First-principles data

We ran r2SCAN+U on orthorhombic CaCo2O4 (Pmmn, No. 59) and found that its density is 4.93 g/cm³ and its energy above competing phases is -36 meV/atom.

When triclinic LiBa4Ge2ON5 (P1, No. 1) is calculated with DFT-r2SCAN, the density is 5.48 g/cm³, the energy above competing phases is 30 meV/atom and the cohesive energy is 4.39 eV/atom.

We ran DFT-r2SCAN on rhombohedral Ba2Ta15O32 (R-3, No. 148) and found that its density is 9.30 g/cm³, its energy above competing phases is -17 meV/atom, its cohesive energy is 7.39 eV/atom and its states at Fermi level is 0.20 per eV per atom.

Measurements on BiB3O6 (C2) find a density of 4.9 g/cm³. When γ-BiB3O6 is calculated with DFT-r2SCAN, the density is 6.12 g/cm³, the energy above competing phases is 23 meV/atom and the cohesive energy is 6.07 eV/atom.

When orthorhombic Be3SiS5 (C222_1, No. 20) is calculated with r2SCAN+rVV10, the density is 2.45 g/cm³, the energy above competing phases is 30 meV/atom and the cohesive energy is 4.59 eV/atom.

We ran DFT-r2SCAN on Si7As5 (P2/m) and found that its density is 3.17 g/cm³, its energy above competing phases is 24 meV/atom and its cohesive energy is 4.00 eV/atom.

We ran r2SCAN+rVV10 on tetragonal Li2MgCd4SiTe8 (I-4m2, No. 119) and found that its density is 4.92 g/cm³, its energy above competing phases is 53 meV/atom and its cohesive energy is 2.78 eV/atom.

When RbPbNb3MoO12 (R3m) is calculated with DFT-r2SCAN, the density is 5.63 g/cm³, the energy above competing phases is 93 meV/atom and the cohesive energy is 5.94 eV/atom.

We ran DFT-HSE06 on tetragonal CuBe18BSe16S4 (P-42m, No. 111) and found that its density is 4.11 g/cm³ and its energy above competing phases is 15 meV/atom.

We ran DFT-r2SCAN on tetragonal Pd6ZnBi (P4/mmm, No. 123) and found that its density is 11.95 g/cm³, its energy above competing phases is 19 meV/atom, its cohesive energy is 3.84 eV/atom and its states at Fermi level is 0.73 per eV per atom.

When rhombohedral LaInN2 (R-3m, No. 166) is calculated with DFT-r2SCAN, the density is 7.61 g/cm³, the energy above competing phases is 103 meV/atom and the cohesive energy is 4.69 eV/atom.

We ran DFT-r2SCAN on AgMg2InS4 (Cmmm) and found that its density is 4.39 g/cm³, its energy above competing phases is 46 meV/atom and its cohesive energy is 3.64 eV/atom.

We ran r2SCAN+U on orthorhombic TlFeO2 (Pnma, No. 62) and found that its density is 7.24 g/cm³.

When monoclinic GdNi2O4 (P2_1/c, No. 14) is calculated with r2SCAN+U, the density is 7.66 g/cm³.

When rhombohedral SrAl2Bi2 (R-3m, No. 166) is calculated with HSE06+D3, the density is 6.14 g/cm³ and the energy above competing phases is 119 meV/atom.

When orthorhombic Ca3Al2Sb4 (Pnnm, No. 58) is calculated with DFT-r2SCAN, the density is 4.17 g/cm³, the energy above competing phases is 7 meV/atom and the cohesive energy is 3.47 eV/atom.